When the S_O–Zn_Ga center in β-gallium oxide in C2/m, #12 (q = 0, S = 1/2, Ga site (4 O neighbors, d_avg = 1.84 Å) and O site (3 Ga neighbors, d_avg = 1.91 Å), near-Cs symmetry) is calculated with PBEsol on HSE06 geometries (remark: this charge is never the stable one), the total gallium spin population is 0.01 electrons, the total oxygen spin population is 0.37 electrons, the total sulfur spin population is 0.59 electrons and the total zinc spin population is 0.03 electrons.